DFT results

Be5Te3Se2 (C2, No. 5); DFT (r2SCAN); density 4.78 g/cm³; energy above competing phases 28 meV/atom; cohesive energy 3.71 eV/atom
MnAu3Al (P21/m, No. 11); DFT (r2SCAN); net moment 0.00 μB per atom
PbZrO4 (Pnc2, No. 30); DFT (r2SCAN); net moment 0.00 μB per atom
Ag2HgO2 (P43212, No. 96); DFT (r2SCAN); density 9.19 g/cm³; energy above competing phases -19 meV/atom; cohesive energy 2.65 eV/atom
AgBiO2 (P21/m, No. 11); r²SCAN+rVV10; density 8.34 g/cm³; energy above competing phases 26 meV/atom; cohesive energy 3.73 eV/atom
defect chalcopyrite mercury gallium sulfide (I-4, No. 82); DFT (r2SCAN); electronic permittivity by r2SCAN 6.06
Cs2HfS3 (Cmcm, No. 63); r²SCAN+rVV10; computed band gap 2.33 eV
niobium iron antimonide half-Heusler; DFT (r2SCAN); shear modulus 89 GPa; Young's modulus 229 GPa
FeAl4Si (I4/mcm, No. 140); DFT (r2SCAN); volume 14.9 Å³ per atom
(201) YHf3N4 surface (C2/m, No. 12); DFT (r2SCAN); surface energy 1.87 J/m²
bismuth orthotantalate (BiTaO4) (Pbcn, No. 60), (010) face; r²SCAN+rVV10; surface energy 0.69 J/m²
β-calcium tetraborate, temperature: 300, mass of: Ca, mass: 87.6; Boltzmann equation in r²SCAN, with Ca's mass set to 87.6; share of the lattice thermal conductivity that is tunnelling between modes at 300 K by the Boltzmann equation in r2SCAN, with one element's mass changed 5.88 %; share of the heat-carrying phonons' scattering that is by four-phonon collisions at 300 K by the Boltzmann equation in r2SCAN, with one element's mass changed 5.3 %; free path beyond which half of the heat is carried at 300 K by the Boltzmann equation in r2SCAN, with one element's mass changed 7.9 nm; lattice thermal conductivity along a at 300 K by the Boltzmann equation in r2SCAN, with one element's mass changed 5.71 W/(m K); lattice thermal conductivity along b at 300 K by the Boltzmann equation in r2SCAN, with one element's mass changed 9.17 W/(m K); lattice thermal conductivity along c at 300 K by the Boltzmann equation in r2SCAN, with one element's mass changed 8.85 W/(m K)
CsCl-type CaHg (Pm-3m); the bands' velocities (r²SCAN, with PBEsol's spin-orbit correction); plasma energy in r2SCAN 5.80 eV
Nb2Mn3Ni (P63/mmc); DFT (r2SCAN); volume 14.2 Å³ per atom
BaCoO2 (P3121, No. 152), gap: own, wavelength: 365, period: 100, width: 30, height: 150; Meep, on r²SCAN; wire-grid extinction ratio at 365 nm 9.1 dB; wire-grid transmittance at 365 nm 75 %
(10-12) Ti8Al4CN3 surface (P-3m1, No. 164); DFT (r2SCAN); work function 3.67 eV